{"compound": "monoclinic S₃SeSn₂", "space_group": "#8", "system": "(100) biaxial strain, ε = +1.5%", "method": "PBE+D3(BJ)", "volume [Å^3/atom]": 23.7}
{"compound": "cubic strontium manganese molybdenum oxide (Sr₄Mn₆MoO₁₆)", "space_group": "#217", "method": "PBE+U", "volume [Å^3/atom]": 17.8}